Calculated properties

crystal & system & functional & remark & result \\
\hline
clean Rh(111) & O atom (bonded to C; one of 3 alike) of intact adsorbed Co(CO)3(NO), 1.01 nm⁻² coverage & r2SCAN ΔSCF on r2SCAN+rVV10 geometries & its lab check passed, but had no case like this; at best metastable, as a reacted form is lower & core-level O 1s binding energy (from the Fermi level, calibrated to one measured line) 531.28 eV \\
Ir(111) with one fcc-bound O atom per four top-layer Ir atoms (2×2 periodicity) & surface O atom (bonded to Ir, and to C and Ir of the adsorbate; 0.8 Å above the adsorbate-free surface's top heavy atom) beside intact adsorbed (1,3-cyclohexadiene)(methylcyclopentadienyl)iridium, 0.98 nm⁻² coverage & PBEsol ΔSCF on r2SCAN+rVV10 geometries & its lab check passed, but had no case like this; partly dissociated, with a bond stretched by over 18%; a bond of the surface opens & core-level O 1s binding energy (from the Fermi level, calibrated to one measured line) 530.91 eV \\
bare β-Ga2O3(010) & O atom (bonded to H and C; donating an H bond to O) of intact adsorbed acetic acid, coverage 0.73 per nm² & PBEsol ΔSCF on r2SCAN+rVV10 geometries & its lab check passed, but had no case like this; the surface is metastable, as it has a lower form; at best metastable, as a reacted form is lower; a bond of the surface opens & core-level O 1s binding energy (from the vacuum level of the adsorbate-free surface, calibrated to one measured line) 537.53 eV; core-level O 1s binding-energy shift (relative to the substrate's own line) 1.11 eV \\
bare Cu2O(111) & surface O atom (bonded to H, and to Si of the adsorbate; 2.0 Å above the adsorbate-free surface's top heavy atom) beside reacted SiH2(NHtBu)2 (split into C8H21N2Si (on Cu and O) and OH (with O from the slab, with no bond to the surface)), coverage 0.81 per nm² & PBEsol ΔSCF on r2SCAN+rVV10 geometries & its lab check passed, but had no case like this; another termination may be more stable; the surface is metastable, as it has a lower form; includes a rearrangement of the slab; other products may be lower & core-level O 1s binding energy (from the vacuum level of the adsorbate-free surface, calibrated to one measured line) 536.87 eV; core-level O 1s binding-energy shift (relative to the substrate's own line) 0.87 eV \\